At the DFT (PBE) level, rhombohedral GaAlNSb (R3m) shows a wavenumber of the lowest-lying optical phonon at the Brillouin zone centre (negative if imaginary) of 68.20 1/cm.
According to DFT (PBEsol), Al3GaB2N6 (P1) has a calculated Eg of 4.4 eV.
At the DFT (PBE) level, monoclinic YAlGa₂N₄ (Pm) shows a wavenumber of the lowest-lying optical phonon at the Brillouin zone centre (negative if imaginary) of 111.8 1/cm and a mean high-frequency relative permittivity of 6.175.
According to DFT (PBEsol), cubic ordered Ta₀.₅Nb₀.₅Co₂ (F4̄3m) (spins ferromagnetic) (remark: doubtful) has a largest on-site spin moment of 0.140 Bohr magnetons.
At the DFT (r2SCAN) level, Pb2HfSnO6 (P4mm) (remark: doubtful: it includes the strain energy of another functional's geometry) shows a ΔHf of -2.2 eV/atom.
According to DFT (PBEsol), Li2BiNbO6 (R3) (remark: doubtful) has a hole eff. mass (directional harmonic avg.) of 2.354 m_0.
According to DFT-LDA, a two-dimensional crystal of Sb₂Te₃ (-0.8% uniaxial strain along a shortest lattice vector) has an ionization potential of 5.1 eV.
According to PET-OMAD-S+D3(BJ) (machine-learned potential), W2S3Se (P3m1) (+1% biaxial strain in the (0001) plane) has an E(ε) − E(0) of 3.220 meV/atom and an avg. in-plane stress (+ = tension) of 2.969 GPa.
At the DFT-LDA level, monoclinic Pd₃Ni₅Si₈ (Cm) shows an atomic volume of 13 A^3/atom.
According to MACE-MPA-0 (machine-learned potential), MoNbN2 (P3m1) has a bulk modulus B0 of 187 GPa.
At the DFT-LDA level, rock-salt YN (Fm-3m) shows a longitudinal sound speed in the polycrystalline material of 7.680 km s⁻¹, a vt (polycrystal) of 4.710 km s⁻¹ and a Debye temperature ΘD from the average sound velocity of 642.7 K.
According to PET-OMat-S+D3(BJ) (machine-learned potential), cubic ordered HgTe₀.₇₅Se₀.₂₅ (P4̄3m) has a Hill shear modulus of 12.51 GPa, a VRH-averaged elastic modulus E of 33.94 GPa, an elastic stiffness coefficient c11 of 48.84 GPa, an elastic stiffness coefficient c12 of 34.94 GPa, an elastic stiffness coefficient c44 of 18.52 GPa and a Poisson's ratio from the Hill-averaged bulk and shear moduli of 0.357.